We ran scalar-relativistic Hartree-Fock on an isolated pair of neutral Zn and Ge atoms (lowest electronic state found, head-on collision, by centre-of-mass energy) (remark: not checked against measurements) and found that its minimum interatomic separation R_min in a collision at 1 eV is 2.017 Å, its minimum interatomic separation R_min in a collision at 3 eV is 1.817 Å, its minimum interatomic separation R_min in a collision at 10 eV is 1.540 Å, its minimum interatomic separation R_min in a collision at 30 eV is 1.272 Å, its minimum interatomic separation R_min in a collision at 100 eV is 1.006 Å and its minimum interatomic separation R_min in a collision at 300 eV is 0.796 Å.
We ran scalar-relativistic r²SCAN on an isolated pair of neutral Na and Cd atoms (lowest electronic state found, head-on collision, by centre-of-mass energy) (remark: not checked against measurements) and found that its minimum interatomic separation R_min in a collision at 1000 eV is 0.506 Å and its minimum interatomic separation R_min in a collision at 3000 eV is 0.3353 Å.
When an isolated neutral Br–Cd atom pair (head-on approach along the lowest potential curve found, at the stated c.m. energy) is calculated with scalar-relativistic LDA (remark: not checked against measurements), the minimum interatomic separation R_min in a collision at 1000 eV is 0.660 Å and the minimum interatomic separation R_min in a collision at 3000 eV is 0.4689 Å.
When an isolated neutral Mo–Os atom pair (head-on approach along the lowest potential curve found, at the stated c.m. energy) is calculated with scalar-relativistic MP2 (remark: not checked against measurements; lacks spin-orbit coupling, which matters here; less sure, as one determinant describes the pair poorly), the minimum interatomic separation R_min in a collision at 100 eV is 1.152 Å.
We ran scalar-relativistic MP2 on an isolated neutral He–Si atom pair (head-on approach along the lowest potential curve found, at the stated c.m. energy) (remark: not checked against measurements) and found that its minimum interatomic separation R_min in a collision at 1 eV is 1.588 Å, its minimum interatomic separation R_min in a collision at 3 eV is 1.253 Å, its minimum interatomic separation R_min in a collision at 10 eV is 0.975 Å, its minimum interatomic separation R_min in a collision at 30 eV is 0.754 Å, its minimum interatomic separation R_min in a collision at 100 eV is 0.523 Å and its minimum interatomic separation R_min in a collision at 300 eV is 0.3162 Å.
We ran scalar-relativistic PBE0 on an isolated neutral Co–Rh atom pair (head-on approach along the lowest potential curve found, at the stated c.m. energy) (remark: not checked against measurements) and found that its minimum interatomic separation R_min in a collision at 1 eV is 1.699 Å, its minimum interatomic separation R_min in a collision at 3 eV is 1.620 Å, its minimum interatomic separation R_min in a collision at 10 eV is 1.448 Å, its minimum interatomic separation R_min in a collision at 30 eV is 1.253 Å, its minimum interatomic separation R_min in a collision at 100 eV is 1.018 Å and its minimum interatomic separation R_min in a collision at 300 eV is 0.806 Å.
When an isolated pair of neutral Ga and Cd atoms (lowest electronic state found, head-on collision, by centre-of-mass energy) is calculated with scalar-relativistic PBE0 (remark: not checked against measurements), the minimum interatomic separation R_min in a collision at 1 eV is 2.137 Å, the minimum interatomic separation R_min in a collision at 3 eV is 1.928 Å, the minimum interatomic separation R_min in a collision at 10 eV is 1.650 Å, the minimum interatomic separation R_min in a collision at 30 eV is 1.388 Å, the minimum interatomic separation R_min in a collision at 100 eV is 1.115 Å and the minimum interatomic separation R_min in a collision at 300 eV is 0.877 Å.
When an isolated neutral F–W atom pair (head-on approach along the lowest potential curve found, at the stated c.m. energy) is calculated with scalar-relativistic LDA (remark: not checked against measurements; lacks spin-orbit coupling, which matters here), the minimum interatomic separation R_min in a collision at 1 eV is 1.366 Å, the minimum interatomic separation R_min in a collision at 3 eV is 1.328 Å, the minimum interatomic separation R_min in a collision at 10 eV is 1.235 Å, the minimum interatomic separation R_min in a collision at 30 eV is 1.092 Å and the minimum interatomic separation R_min in a collision at 100 eV is 0.886 Å.
When an isolated neutral Na–Sr atom pair (head-on approach along the lowest potential curve found, at the stated c.m. energy) is calculated with scalar-relativistic r²SCAN (remark: not checked against measurements), the minimum interatomic separation R_min in a collision at 1000 eV is 0.4773 Å and the minimum interatomic separation R_min in a collision at 3000 eV is 0.3112 Å.
When an isolated neutral Pd–Re atom pair (head-on approach along the lowest potential curve found, at the stated c.m. energy) is calculated with scalar-relativistic MP2 (remark: not checked against measurements; lacks spin-orbit coupling, which matters here), the minimum interatomic separation R_min in a collision at 30 eV is 1.427 Å and the minimum interatomic separation R_min in a collision at 100 eV is 1.184 Å.
When an isolated neutral Ru–Au atom pair (head-on approach along the lowest potential curve found, at the stated c.m. energy) is calculated with scalar-relativistic PBE0 (remark: not checked against measurements), the minimum interatomic separation R_min in a collision at 1000 eV is 0.738 Å and the minimum interatomic separation R_min in a collision at 3000 eV is 0.541 Å.
We ran scalar-relativistic CCSD(T) on an isolated neutral Al–Y atom pair (head-on approach along the lowest potential curve found, at the stated c.m. energy) (remark: not checked against measurements) and found that its minimum interatomic separation R_min in a collision at 1 eV is 2.148 Å, its minimum interatomic separation R_min in a collision at 3 eV is 1.936 Å, its minimum interatomic separation R_min in a collision at 10 eV is 1.616 Å, its minimum interatomic separation R_min in a collision at 30 eV is 1.329 Å, its minimum interatomic separation R_min in a collision at 100 eV is 1.021 Å and its minimum interatomic separation R_min in a collision at 300 eV is 0.735 Å.
When an isolated neutral Rb–Hf atom pair (head-on approach along the lowest potential curve found, at the stated c.m. energy) is calculated with scalar-relativistic r²SCAN (remark: not checked against measurements; lacks spin-orbit coupling, which matters here), the minimum interatomic separation R_min in a collision at 1 eV is 2.405 Å, the minimum interatomic separation R_min in a collision at 3 eV is 2.128 Å, the minimum interatomic separation R_min in a collision at 10 eV is 1.802 Å, the minimum interatomic separation R_min in a collision at 30 eV is 1.506 Å and the minimum interatomic separation R_min in a collision at 100 eV is 1.191 Å.
We ran scalar-relativistic CCSD(T) on an isolated pair of neutral Cs and W atoms (lowest electronic state found, head-on collision, by centre-of-mass energy) (remark: not checked against measurements; lacks spin-orbit coupling, which matters here) and found that its minimum interatomic separation R_min in a collision at 1 eV is 2.311 Å, its minimum interatomic separation R_min in a collision at 3 eV is 2.127 Å, its minimum interatomic separation R_min in a collision at 10 eV is 1.861 Å, its minimum interatomic separation R_min in a collision at 30 eV is 1.592 Å and its minimum interatomic separation R_min in a collision at 100 eV is 1.289 Å.
We ran scalar-relativistic PBE0 on an isolated pair of neutral Na and K atoms (lowest electronic state found, head-on collision, by centre-of-mass energy) (remark: not checked against measurements) and found that its minimum interatomic separation R_min in a collision at 1000 eV is 0.401 Å and its minimum interatomic separation R_min in a collision at 3000 eV is 0.2427 Å.
We ran scalar-relativistic LDA on an isolated pair of neutral Rb and Hg atoms (lowest electronic state found, head-on collision, by centre-of-mass energy) (remark: not checked against measurements) and found that its minimum interatomic separation R_min in a collision at 1000 eV is 0.718 Å and its minimum interatomic separation R_min in a collision at 3000 eV is 0.522 Å.
When an isolated neutral Zr–Pd atom pair (head-on approach along the lowest potential curve found, at the stated c.m. energy) is calculated with scalar-relativistic MP2 (remark: not checked against measurements), the minimum interatomic separation R_min in a collision at 1000 eV is 0.681 Å and the minimum interatomic separation R_min in a collision at 3000 eV is 0.4812 Å.
When an isolated pair of neutral Cu and Rb atoms (lowest electronic state found, head-on collision, by centre-of-mass energy) is calculated with scalar-relativistic Hartree-Fock (remark: not checked against measurements), the minimum interatomic separation R_min in a collision at 1000 eV is 0.594 Å and the minimum interatomic separation R_min in a collision at 3000 eV is 0.4132 Å.
We ran scalar-relativistic ωB97M-V on an isolated pair of neutral B and Mg atoms (lowest electronic state found, head-on collision, by centre-of-mass energy) (remark: not checked against measurements) and found that its minimum interatomic separation R_min in a collision at 1 eV is 1.828 Å, its minimum interatomic separation R_min in a collision at 3 eV is 1.580 Å, its minimum interatomic separation R_min in a collision at 10 eV is 1.266 Å, its minimum interatomic separation R_min in a collision at 30 eV is 0.921 Å, its minimum interatomic separation R_min in a collision at 100 eV is 0.626 Å and its minimum interatomic separation R_min in a collision at 300 eV is 0.4297 Å.
We ran scalar-relativistic ωB97M-V on an isolated neutral Ga–Pd atom pair (head-on approach along the lowest potential curve found, at the stated c.m. energy) (remark: not checked against measurements) and found that its minimum interatomic separation R_min in a collision at 1 eV is 1.798 Å, its minimum interatomic separation R_min in a collision at 3 eV is 1.710 Å, its minimum interatomic separation R_min in a collision at 10 eV is 1.546 Å, its minimum interatomic separation R_min in a collision at 30 eV is 1.344 Å, its minimum interatomic separation R_min in a collision at 100 eV is 1.098 Å and its minimum interatomic separation R_min in a collision at 300 eV is 0.857 Å.
When an isolated Re⁰–Re⁰ atom pair (head-on approach along the lowest potential curve found, at the stated c.m. energy) is calculated with scalar-relativistic LDA (remark: not checked against measurements; lacks spin-orbit coupling, which matters here), the minimum interatomic separation R_min in a collision at 1 eV is 1.653 Å, the minimum interatomic separation R_min in a collision at 3 eV is 1.619 Å, the minimum interatomic separation R_min in a collision at 10 eV is 1.530 Å, the minimum interatomic separation R_min in a collision at 30 eV is 1.393 Å and the minimum interatomic separation R_min in a collision at 100 eV is 1.190 Å.
When an isolated neutral P–Ag atom pair (head-on approach along the lowest potential curve found, at the stated c.m. energy) is calculated with scalar-relativistic LDA (remark: not checked against measurements), the minimum interatomic separation R_min in a collision at 1 eV is 1.712 Å, the minimum interatomic separation R_min in a collision at 3 eV is 1.631 Å, the minimum interatomic separation R_min in a collision at 10 eV is 1.463 Å, the minimum interatomic separation R_min in a collision at 30 eV is 1.252 Å, the minimum interatomic separation R_min in a collision at 100 eV is 1.004 Å and the minimum interatomic separation R_min in a collision at 300 eV is 0.785 Å.
We ran scalar-relativistic PBE0 on an isolated neutral Ga–Ru atom pair (head-on approach along the lowest potential curve found, at the stated c.m. energy) (remark: not checked against measurements) and found that its minimum interatomic separation R_min in a collision at 1 eV is 1.805 Å, its minimum interatomic separation R_min in a collision at 3 eV is 1.714 Å, its minimum interatomic separation R_min in a collision at 10 eV is 1.549 Å, its minimum interatomic separation R_min in a collision at 30 eV is 1.340 Å, its minimum interatomic separation R_min in a collision at 100 eV is 1.078 Å and its minimum interatomic separation R_min in a collision at 300 eV is 0.840 Å.
We ran scalar-relativistic r²SCAN on an isolated pair of neutral Cl and Cu atoms (lowest electronic state found, head-on collision, by centre-of-mass energy) (remark: not checked against measurements) and found that its minimum interatomic separation R_min in a collision at 1000 eV is 0.4908 Å and its minimum interatomic separation R_min in a collision at 3000 eV is 0.3275 Å.